monoclinic Al₄PAsSb₂ (Cm, no. 8) by PBEsol (remark: without LO-TO splitting) -> top zone-centre optical mode 407 cm⁻¹
tetragonal Cd₅Se₂Te₃(100) surface (I-4m2, no. 119), 4.5 Å thick film by PBEsol -> ionization potential (IP) 5.41 eV
orthorhombic WMoTe₄ (Pmn2₁, no. 31), two-dimensional (2D) nanosheet, 1 ML by PBE -> mean density of states in a window of roughly ±0.2 eV centred on EF 0.193 states/eV per atom
TaNbW2Se8 (Pmm2) by rev-vdW-DF2 -> lattice parameter a 3.373 Å, lattice parameter b 12.95 Å, c 5.849 Å